Calculated properties

Q: What does DFT (r2SCAN) give for GaN, layered hexagonal, buckling suppressed by constraint, cation-site dopants Mg (16.7%) and Nb (8.33%) (zero stress, one Ga36Mg8Nb4N48 special quasirandom structure (SQS)) (remark: not checked against measurements)?
A: The energy relative to the wurtzite phase is 326.1 meV per formula unit.

Task: estimate the DFT (r2SCAN) result for a Ga atom (with a share of the trapped electrons; neighbours O at 1.93, 1.99, 2.01 and 2.08 Å; nearest metal Zn at 2.39 Å; 2.26 Å from the defect) at an O vacancy holding one H (charge -1; as H on metal; the missing O was bonded to 1 Ga and 3 Zn; nearest metals Zn at 1.4 Å, Zn at 1.9 Å, Zn at 2.0 Å, Ga at 2.3 Å and Zn at 3.3 Å) in amorphous Ga-Zn mixed oxide with a molar Ga-to-Zn ratio of 1:5 (remark: a learned potential made the glass; it may ionize in a larger cell; metals trap two of the electrons, and in HSE06 such forms are almost never as stable as charge +1).
Answer: gain of s electrons in the atom's sphere (relative to the same atom without the defect) 0.09

Task: estimate the r2SCAN ΔSCF on HSE06 geometries result for an O atom (bonded to 3 Al at 1.76 to 1.95 Å; 2.7 Å into the amorphous Al2SiO5 from the interface at the Ga face (0001) of GaN) in a stack of Al2SiO5 on GaN(0001) (remark: atoms' shifts narrowly missed their lab check; one small model of the interface).
Answer: core-level O 1s binding-energy shift (relative to the mean line inside the amorphous Al2SiO5) -1.13 eV

Task: estimate the r2SCAN (VASP) result for Os_Al at the ISF on the (111) plane in Al [Fm-3m] (bulk site taken as the zero of energy) (remark: not checked against measurements; the reference site may not be converged).
Answer: site energy (1.2 Å from the fault's middle, in hexagonal stacking) 0.086 eV, site energy (3.5 Å from the fault's middle, in cubic stacking) 0.144 eV, site energy (5.8 Å from the fault's middle, in cubic stacking) -0.088 eV and site energy (10.4 Å from the fault's middle, in cubic stacking) -0.049 eV